Q: What does r2SCAN give for rhombohedral KNbO3 [R3m, no. 160]?
A: The clamped-ion permittivity ε∞ computed with the r2SCAN functional is 4.88.
Experiment gives KNbO3 (Amm2) an electronic permittivity of 4.5 (single crystal, at 1060 nm, square of refractive index at 1.06 um).

Q: What does r2SCAN give for Y3BBr3 [I4132]?
A: The total magnetic moment per atom is 0.00 μ_B/atom.

Task: estimate the r2SCAN+rVV10 result for NiAlGe [F-43m].
Answer: density 6.06 g cm⁻³, energy above the convex hull of competing phases 23 meV atom⁻¹, atomisation energy per atom 4.66 eV/atom and DOS at EF 0.33 per eV per atom

Q: What does r2SCAN+rVV10 give for antiperovskite Sc3AlC [Pm-3m]?
A: The G is 92 GPa and the elastic modulus is 215 GPa.

Q: What does r2SCAN give for Sc6O [P-31m, no. 162]?
A: The γ (most stable face and termination) is 1.22 J m⁻² and the Φ (lowest-energy face, lowest-energy termination) is 3.26 eV.

Q: What does GIPAW in r2SCAN-L, on the structure from r2SCAN give for CaLaAlO4 [I4mm, no. 107] (element: Al)?
A: The average ²⁷Al chemical shift is 9 ppm and the largest ²⁷Al chemical shielding span (σ33 − σ11) is 4 ppm.

Task: estimate the HSE06 result for Mg4TiN4 [Cmcm, no. 63].
Answer: calculated minimum direct band gap 3.12 eV

Task: estimate the r2SCAN result for MgGaF5 [P-1].
Answer: G 42 GPa and elastic modulus 108 GPa

Task: estimate the r2SCAN+rVV10 result for the In2BiSe (210) surface [P4/mmm, no. 123].
Answer: work function 4.34 eV

Q: What does PET-MAD, by classical dynamics give for Ta3GaC [Cmcm, no. 63] (temperature: 1600)?
A: The average linear CTE (300–1600 K, MD with a universal MLIP) is 7.7 ppm/K.

Task: estimate the r2SCAN+rVV10 result for Ag2InGaTe2Se2 [C2, no. 5].
Answer: calculated band gap 0.62 eV

Q: What does r2SCAN give for ZrCoCu [Cmcm, no. 63]?
A: The density is 8.18 g cm⁻³, the energy above the convex hull of competing phases is 90 meV atom⁻¹, the atomisation energy per atom is 4.93 eV/atom and the DOS at EF is 0.73 per eV per atom.

Task: estimate the r2SCAN result for Pd4Cu5 [I4/mmm, no. 139].
Answer: volume per atom 13.1 A^3/atom

Task: estimate the r2SCAN result for the ordered Ga0.75Al0.25As (001) surface [I-42m, no. 121].
Answer: surface energy σ 0.96 J m⁻²

Q: What does r2SCAN give for ScHf3Si4 [Pm, no. 6]?
A: The total magnetic moment per atom is 0.00 μ_B/atom.

Q: What does r2SCAN give for ZrSbSe [Pnma, no. 62]?
A: The density is 7.19 g cm⁻³, the energy above the convex hull of competing phases is 184 meV atom⁻¹, the atomisation energy per atom is 4.51 eV/atom and the DOS at EF is 0.57 per eV per atom.

Task: estimate the r2SCAN, against HSE06's band edges result for interstitial S in HfTiO4 [P-1].
Answer: position of the defect's donor level below E_CBM 2.32 eV, acceptor transition level relative to the valence band maximum 3.46 eV and trap depth of the deepest defect level, relative to the nearest band edge 2.44 eV

Q: What does HSE06 give for Cu16Cd7SnSi8S32 [Cm, no. 8]?
A: The heat of formation is -0.64 eV/atom.

Q: What does r2SCAN+rVV10 give for NiAs-type NiBi?
A: The volume per atom is 18.9 A^3/atom.

Q: What does PBE0 give for Ba4CaPdSi8B4O28 [Fmm2, no. 42]?
A: The calculated minimum direct band gap is 5.07 eV, the density is 3.83 g cm⁻³ and the energy above the convex hull of competing phases is 7 meV atom⁻¹.

Q: What does evGW0 give for KMgP [P4/nmm, no. 129]?
A: The calculated band gap is 3.15 eV.

Task: estimate the an optimally tuned hybrid (PBE-based) result for wurtzite-derived MgGeN2.
Answer: optimally tuned αSR 24.5 % and spread Ω of the Wannier function used in the optimal tuning 1.35 Å²

Q: What does r2SCAN give for the Sr2GaO4 (001) surface [I4/mmm, no. 139]?
A: The surface energy σ is 0.71 J m⁻².

Task: estimate the r2SCAN+rVV10 result for rock-salt PbTe [Fm-3m, no. 225].
Answer: total magnetic moment per atom 0.00 μ_B/atom